We ran r2SCAN+rVV10 on a surface Cu atom (bonded to 8 Cu, and to O of the adsorbate; 0.1 Å above the adsorbate-free surface's top heavy atom; one of 4 alike) beside intact adsorbed OH on bare Cu(100) surface (coverage 0.99 per nm²) and found that its shortest bond length Cu-Cu is 2.47 Å, its longest bond length Cu-Cu is 2.60 Å and its bond length Cu-O (to the adsorbate) is 2.14 Å.